DFT results

Formula; Space group; System; Method; Result; experiment
trigonal Pt7Ag2 intermetallic; P-31m; -; r2SCAN; DOS near E_F (about ±0.4 eV) 1.020 states/eV per atom; -
ceria (CeO2); Fm-3m; (111) surface, 9.3 Å film; HSEsol; E_vac − E_CBM 3.74 eV; CeO2 (Fm-3m): electron affinity = 4 eV (from conduction band minimum versus vacuum)
NbRu2RhAl2; P4mm; Au substituting for Ru (8-fold site), 1 in 8; PET-OMat-S (machine-learned potential); substitution energy 0.62 eV; -
Sc3Ga2N5; Immm; (010) surface, 8.9 Å film; PET-OMAD-S (machine-learned potential); γ_surf 1.02 J/m^2; -
Sr2Cu4GeP3; P-4m2; neutral Sr vacancy, 40-atom cell; PBEsol; DOS near E_F (about ±0.4 eV) 0.338 states/eV per atom; -
hexagonal Fe6BGe2; P-62m; -; r2SCAN; mean atomic volume 11.4 Å³ per atom; -
rhombohedral InGa3Se3S; R3m; Al on the Ga site (Al_Ga) (next to 1 Ga and 3 S), 1/12 substitution; N12; "calculated width of the largest electronic gap close to E_F 0.921 eV; calculated occupied-unoccupied gap 0.921 eV"; -
TiNi5Si; P4/mmm; -; optB86b-vdW; DOS near E_F (about ±0.4 eV) 0.409 states/eV per atom; -